DFT results

r2SCAN predicts that Na$_{3}$TeF (space group Pm$\bar{3}$m) has a bulk modulus of 33 GPa.
r2SCAN predicts that Mg$_{3}$Au$_{4}$In$_{7}$ (space group C2/m) has a bulk modulus of 59 GPa.
r2SCAN predicts that WMnRuAl (space group F$\bar{4}$3m) has a bulk modulus of 272 GPa.
r2SCAN+rVV10 predicts that Nb$_{3}$Te$_{2}$ (space group I4/mmm) has a bulk modulus of 65 GPa.
r2SCAN gives Tl$_{2}$TiF$_{6}$ (space group P$\bar{3}$m1) a bulk modulus of 35 GPa.
r2SCAN predicts that KNaPrTaO$_{5}$ (space group P4/nmm) has a bulk modulus of 82 GPa.
r2SCAN gives Fe$_{6}$GaSi (space group P4/mmm) a bulk modulus of 173 GPa.
r2SCAN predicts that Pd$_{8}$Pt$_{2}$Bi (space group C2/m) has a bulk modulus of 182 GPa.
r2SCAN predicts that V$_{4}$ZnAlN$_{2}$ (space group P$\bar{6}$m2) has a bulk modulus of 172 GPa.
r2SCAN+rVV10 gives BaPtAs$_{2}$ (space group P2/m) a bulk modulus of 66 GPa.
r2SCAN predicts that NdTiGe (space group P4/nmm) has a bulk modulus of 79 GPa.
r2SCAN predicts that Ta2BAs (space group P63/mmc) has a bulk modulus of 216 GPa.